optB86b-vdW run on Al1 Bi2 In1 Se5 (No. 156) finished: formation energy = -0.45 eV/atom
r2SCAN, from the optical spectrum run on Zr2Au2In (P4/mbm) finished: plasma energy of the free electrons = 3.44 eV
r²SCAN run on RhPtBe2 (Fm-3m) finished: volume = 10.8 Å³/atom
r2SCAN+rVV10, for the best-conducting or the mean polarisation run on Ca2 Cu1 (No. 62) finished: energy of the lowest plasmon for the best-conducting or the mean polarisation = 9.18 eV
r2SCAN+U run on Co1 Cs2 F6 Li1 (No. 164) finished: share of the lattice thermal conductivity that is tunnelling between modes in r2SCAN+U at 300 K = 9 %, mean width of the phonons, as a share of their frequency, in r2SCAN+U at 300 K = 3.6 %, share of the heat-carrying phonons' scattering that is by four-phonon collisions at 300 K by the Boltzmann equation in r2SCAN+U = 22 %, lattice thermal conductivity in its best direction at 300 K by the Boltzmann equation in r2SCAN+U = 2.45 W/(m K), free path beyond which half of the heat is carried at 300 K by the Boltzmann equation in r2SCAN+U = 6.9 nm, mean lattice thermal conductivity with one isotope of each element at 300 K by the Boltzmann equation in r2SCAN+U = 1.60 W/(m K)
r²SCAN run on Hf2 O6 Ra1 Sr1 (No. 65) finished: density = 8.83 g/cm³, energy above competing phases = 16 meV/atom, cohesive energy = 6.90 eV/atom
r²SCAN run on Na2W2O7 (Cmce) (remark: without LO-TO splitting) finished: highest zone-center phonon = 985 cm-1
rev-vdW-DF2 run on Br1 S1 Y1 (No. 59) finished: volume = 29.4 Å³/atom
r²SCAN run on Br1 Cd2 P2 Sb1 (No. 15) finished: electronic permittivity by r2SCAN = 8.51
r²SCAN run on B7 Li7 Mg1 (No. 187) finished: phonon-limited resistivity at 300 K along the best direction = 4.32 μΩ cm, ratio of the highest to the lowest resistivity by direction = 11.40, phonon-limited resistivity at 77 K by Ziman's formula in r2SCAN = 1.13 μΩ cm, rise of the phonon-limited resistivity with temperature at 300 K in r2SCAN = 0.423 % per K, Drude lifetime of the electrons at 300 K in r2SCAN = 17.0 fs, plasma energy in r2SCAN = 5.11 eV
r²SCAN run on Br11 Ge4 Li3 (No. 2) finished: magnetic moment = 0.00 μB/atom
r²SCAN run on Ge1 O3 Rb2 (No. 36) finished: magnetic moment = 0.00 μB/atom
r²SCAN run on InSCl (R3m) finished: density-of-states mass of the holes = 4.93 mₑ, holes' distance to the next band at their edge = 0.00 eV, holes' least distance to the next band, among the states near their edge = 0.00 eV
r2SCAN+rVV10 run on ordered GaSe₀.₂₅S₀.₇₅ (No. 160) finished: theoretical band gap = 1.79 eV
HSE run on O6 Pa1 Sr2 Y1 (No. 225) finished: theoretical band gap = 4.80 eV
Boltzmann equation in PET-MAD, on a structure that the potential relaxed and DFT didn't run on Ag2CuSbS4 (Pmn21), temperature: 300 finished: mean lattice thermal conductivity at 300 K by the Boltzmann equation in a learned potential = 0.66 W/(m K), mean lattice thermal conductivity with one isotope of each element at 300 K by the Boltzmann equation in a learned potential = 0.66 W/(m K), mean width of the phonons, as a share of their frequency, at 300 K by the Boltzmann equation in a learned potential = 6.6 %, share of the lattice thermal conductivity that is tunnelling between modes at 300 K by the Boltzmann equation in a learned potential = 20 %, share of the heat-carrying phonons' scattering that is by four-phonon collisions at 300 K by the Boltzmann equation in a learned potential = 25 %, free path beyond which half of the heat is carried at 300 K by the Boltzmann equation in a learned potential = 16.1 nm
r²SCAN run on OsTe2 (Pnnm) finished: density = 10.61 g/cm³, energy above competing phases = -146 meV/atom, cohesive energy = 4.37 eV/atom
r²SCAN run on Al1 Be3 Li1 S5 (No. 1) finished: formation energy = -1.28 eV/atom
GGA-PBEsol run on H1 K2 Nb1 O4 (No. 8) finished: density = 3.71 g/cm³
GGA-PBEsol run on Cu1 Sb2 (No. 205), wavelength: 633, thickness: 10 finished: chroma C* = 2, share of sunlight that a flat surface absorbs = 25 %, transmittance of daylight through a film 10 nm thick = 13 %, width of the hyperbolic range of photon energy = 0.00 eV, contrast of the reflectance between polarisations at 633 nm = 0 points, mean absorption of a small sphere in water from 400 to 700 nm = 8.3 μm² per μm³
at 10600 nm, r2SCAN carried to HSE06's gap by Miller's rule run on Al2 Sb2 Te3 Zn3 (No. 1), wavelength: 10600 finished: largest phase-matched effective d at 10600 nm = 43.24 pm/V, phase-matched d²/n³ at 10600 nm = 76.487 pm²/V², powder's d at 10600 nm = 50.06 pm/V, largest d for like polarisations at 10600 nm = 71.18 pm/V
PBEsol, for the best-conducting or the mean polarisation run on Mg1 Pd2 Sn2 (No. 115), wavelength: 633, thickness: 10 finished: energy of the lowest plasmon for the best-conducting or the mean polarisation = 6.90 eV
HSE run on C1 Cl1 F5 (No. 6) finished: theoretical band gap = 4.46 eV
r²SCAN run on K1 La1 S4 Si1 (No. 4) finished: static dielectric constant = 10.5